| formula | space group | theory | result |
|---|---|---|---|
| ClO₂ | Pbca, orthorhombic | r2SCAN+rVV10 shifted to the HSE06 gap | a-axis refractive index at 589 nm 1.38; nb(589 nm) 2.61; index of refraction for c-polarized light (589 nm) 0.94 |
| Y₂AuZn₂ | C2/m, monoclinic | DFT-r2SCAN | ρλ along the worst axis 25.6 ×10⁻¹⁶ Ω m² |
| CuZn₂WO₆ | P2₁/c, monoclinic | r2SCAN+U | energy above the convex hull 95 meV per atom; density 7.45 g/cm^3 |
| Hf₂Mn₅AlB₂ | P4/mbm, tetragonal | DFT-r2SCAN | Hf atomic magnetic moment μ(Hf) -0.26 μB; Al atomic magnetic moment μ(Al) -0.08 μB; B atomic magnetic moment μ(B) -0.18 μB |
| FrAuBr₂Cl | I4/mmm, tetragonal | r2SCAN+rVV10 | Au 5d orbital occupancy per atom 9.4; barycentre of the filled part of the Au 5d band referenced to the valence band edge Ev -3.43 eV; Br 4p orbital occupancy per atom 5.4; barycentre of the filled part of the Br 4p band referenced to the valence band edge Ev -2.38 eV; Cl 3p orbital occupancy per atom 5.6; barycentre of the filled part of the Cl 3p band referenced to the valence band edge Ev -2.57 eV |
| C₁₂H₁₄FeN₄O₆ | P1̄, triclinic | r2SCAN+rVV10 | second-order elastic constant C45 -9.2 GPa; second-order elastic constant C46 -6.4 GPa; second-order elastic constant C56 9.1 GPa |
| Ca₅Pd₆Ag | Immm, orthorhombic | DFT-r2SCAN | ⟨q_Bader⟩(Ca) 1.33 e; ⟨q_Bader⟩(Pd) -1.08 e; ⟨q_Bader⟩(Ag) -0.19 e |
| Cu₂ZnSnTe₃Se | Cm, monoclinic | r2SCAN+rVV10 | second-order elastic constant C44 33.7 GPa; second-order elastic constant C55 33.9 GPa; second-order elastic constant C66 15.1 GPa; second-order elastic constant C15 -0.5 GPa; second-order elastic constant C25 0.1 GPa; second-order elastic constant C35 0.1 GPa |